First-principles data

formula & system & functional & remark & result \\
\hline
vacuum-separated HfO$_2$ (111) slab containing 5 cation planes and constructed from the non-centrosymmetric orthorhombic structure (space group Pca2_1) & polar axis c, with 4 HF taken up on each face per 45 Å² cell & r2SCAN+rVV10 & not checked against measurements & mean bond length of O bound to 3 cations (at the polarization's positive face) 2.10 Å; mean Bader charge of O bound to 3 cations (at the polarization's positive face) -1.30 e; mean bond length of O bound to 4 cations (at the polarization's positive face) 2.19 Å; mean Bader charge of O bound to 4 cations (at the polarization's positive face) -1.34 e; mean bond length of OH bound to 2 cations (at the polarization's positive face) 2.16 Å; mean Bader charge of OH bound to 2 cations (at the polarization's positive face) -0.66 e \\
vacuum-separated ZrO$_2$ (001) slab containing 6 cation planes and constructed from the non-centrosymmetric orthorhombic structure (space group Pca2_1) & polar axis c, with 2 × (O replaced by NH) on each face per 27 Å² cell, faces named by its polarization as cut & r2SCAN+rVV10 & not checked against measurements; the film left that phase as it relaxed, and what it became depends on the search & mean bond length of O bound to 3 cations (at the polarization's negative face) 2.11 Å; mean Bader charge of O bound to 3 cations (at the polarization's negative face) -1.33 e \\
a free-standing (111) film of 2 cation layers cut from polar orthorhombic (Pca21) Hf0.5Zr0.5O2 & polar axis c, Hf and Zr in alternate planes, in-plane lattice relaxed, with areas as cut, bare, faces named by its polarization as cut & r2SCAN+rVV10 & not checked against measurements; the film left that phase as it relaxed, and what it became depends on the search & mean bond length of O bound to 3 cations (at the polarization's positive face) 2.14 Å; mean Bader charge of O bound to 3 cations (at the polarization's positive face) -1.33 e; mean bond length of O bound to 4 cations (at the polarization's positive face) 2.19 Å; mean Bader charge of O bound to 4 cations (at the polarization's positive face) -1.34 e \\